{"formula": "amorphous SiO₂ with an orthorhombic Hf₀.₅Zr₀.₅O₂(100) overlayer", "case": "O atom (bonded to 2 Zr at 2.04 to 2.17 Å and 1 Hf at 2.15 Å; 2.4 Å from the defect's centre; 1.9 Å into the orthorhombic Hf0.5Zr0.5O2 from the interface) at interstitial H (charge -1; 0.4 Å into the amorphous SiO2 from the interface) in a stack", "xc": "PBEsol ΔSCF on HSE06 geometries", "remark": "atoms' shifts narrowly missed their lab check; one small model of the interface; the alloy is an ordered stand-in", "core-level O 1s binding-energy shift (relative to the mean line inside the orthorhombic Hf0.5Zr0.5O2 without the defect) [eV]": -0.33, "initial-state part of the O 1s shift (relative to the mean line inside the orthorhombic Hf0.5Zr0.5O2 without the defect) [eV]": -0.33, "final-state (screening) component of the O 1s binding-energy shift with respect to the mean peak position inside the orthorhombic Hf₀.₅Zr₀.₅O₂ without the defect [eV]": 0.00}
{"formula": "sigma-9 (221)[11̄0] symmetric tilt grain boundary in bcc Mo containing B", "case": "substituting for Mo 1.8 Å from the boundary plane, one solute atom per 0.89 nm²", "xc": "r2SCAN", "remark": "this method missed its lab check", "energy change on moving the solute from an interstitial site in bulk Mo to the segregation site [eV]": -2.16}
{"formula": "Al₃Lu", "sg": "Pm3̄m", "case": "antisite lutetium on the aluminum sublattice", "xc": "RPBE + dilute-defect thermodynamics", "remark": "not checked against measurements", "E_f^eff (300 °C, stoichiometric) [eV]": 1.92, "effective formation energy at 300 °C with 0.2 at.% excess Al [eV]": 3.30, "effective formation energy at 300 °C with 0.2 at.% excess Lu [eV]": 0.00}
{"formula": "Cu(111) (clean surface)", "case": "tricarbonyl(trimethylenemethane)ruthenium adsorbed on a full inhibitor layer of CF3COOH (bound by CF3COOH → C2O2F3* + ½ H2; 6.1 per nm²), 1.48 nm² cell", "xc": "r2SCAN+rVV10", "closest C···F contact, C of the molecule to F of an inhibitor [Å]": 3.11, "vertical position of the precursor's Ru atom relative to the topmost non-hydrogen atom of the unperturbed layer, positive above [Å]": 4.4, "net QTAIM (Bader) charge of the adsorbed species [e]": 0.05}
{"formula": "wurtzite-type Al₀.₆₇Sc₀.₃₃N with lutetium substituted on 4.17% of the cation sites", "case": "stress-free, one quasi-random Al30Sc16Lu2N48 cell", "xc": "PBEsol", "remark": "the same calculation in r2SCAN+rVV10 missed its lab check", "kt2 (electromechanical coupling) [%]": 26.8}
{"formula": "isolated system of one neutral yttrium atom and one neutral mercury atom", "case": "lowest electronic state found, relative to the separate atoms", "xc": "scalar-relativistic PBE0", "remark": "not checked against measurements", "pair interaction energy at an interatomic distance of 2.4 Å [eV]": 1.136, "pair interaction energy at an interatomic distance of 2.6 Å [eV]": 0.347, "pair interaction energy at an interatomic distance of 2.8 Å [eV]": -0.019, "pair interaction energy at an interatomic distance of 3 Å [eV]": -0.169}
{"formula": "a bilayer of H-WSTe (S-W-Te from the bottom) on MoSe2 in AbA AbA stacking", "case": "sites lettered from the bottom, anions in capitals, strained to a common lattice", "xc": "optB86b-vdW", "remark": "not checked against measurements; sensitive to the choice of valence shells", "relative energy with respect to AbA BcB stacking [meV per unit cell]": 81.75, "interlayer gap Δz between the interfacial atomic planes [Å]": 3.698}
{"formula": "bare NiAl(110)", "case": "C atom (in a molecule with no bond to the surface; bonded to H, 2 C and Ru; one of 8 alike) of intact adsorbed Ru(EtCp)2, coverage 1.08 per nm²", "xc": "RPBE ΔSCF on r2SCAN+rVV10 geometries", "remark": "its lab check passed, but had no case like this; the hole is probably overscreened in this small cell", "C 1s core-level binding energy relative to EF (calibrated against one experimental peak) [eV]": 284.26}
{"formula": "wurtzite-type Al₀.₈₃Sc₀.₁₇N with gallium substituted on 50% of the cation sites", "case": "stress-free, one quasi-random Ga24Al16Sc8N48 cell", "xc": "PBEsol", "remark": "the same calculation in r2SCAN+rVV10 missed its lab check", "electronic dielectric constant in the basal plane": 5.60, "electronic dielectric constant along [0001]": 5.80}
{"formula": "a-InGaZnO₄ cooled at a rate of 3 × 10¹² K/s", "case": "Ga atom (bonded to 4 O at 1.79 to 1.91 Å), defect-free, quenched sample 2", "xc": "r2SCAN with semicore states", "remark": "such values missed their lab check; a learned potential made the glass; the sign means little, as η is near 1", "C_Q(⁷¹Ga) [MHz]": 13.5}
{"formula": "4H-SiC", "case": "germanium-on-silicon substitution next to hydrogen at an interstitial site, 4H polytype, charge +1, on the Si site with 4 C at 1.89 to 1.90 Å, atom: Ge with 4 C at 1.94 to 2.04 Å, part of the defect", "xc": "r2SCAN", "ground-state q_Bader(Ge) [e]": 1.54}
{"formula": "a shorted capacitor of polar (Pca21) Hf0.5Zr0.5O2 (001) between TaN(110) electrodes", "case": "8 cation planes thick, ordered alloy, rock-salt TaN strained to fit the film, abrupt single-domain model, polarization counted from cubic fluorite, planes counted from the interface that the polarization points away from", "xc": "r2SCAN+rVV10", "remark": "not checked against measurements", "layer-projected DOS at the Fermi energy, cation layer 7 [per eV per cation]": 0.017, "layer-projected DOS at the Fermi energy, cation layer 8 [per eV per cation]": 0.10}